Calculations on the removal of OH from gaseous SeO(OH)₂ to leave SeO(OH) with r²SCAN-D4//ωB97X-D3(BJ) (remark: not checked against measurements) yield a bond dissociation energy at 0 K of 2.75 eV.

With r²SCAN + defect scattering theory, we obtain for off-center N on Ni's site in NiSi2 in Fm-3m (remark: not checked against measurements; the real crystal may never be dilute in its defects) a dilute-limit defect resistivity per at.% of 37.3 μΩ cm per at.%.